Formula	System	Method	Remark	Zn 2p core-level binding energy shift relative to the Zn average in the defect-free film [eV]
InGaZnO₄ (amorphous, low density, 5.53 g/cm³)	Zn atom (neighbours O at 1.92, 1.99, 2.02 and 2.22 Å; nearest metal In at 2.95 Å), quenched, defect-free, sample ID 2	HSE06 ΔSCF on r2SCAN geometries	not checked against measurements; a learned potential made the glass	0.00